Calculated properties

Ge3Si5C5Sn3 (P3m1) by rev-vdW-DF2 => average volume per atom 16.4 Å³ per atom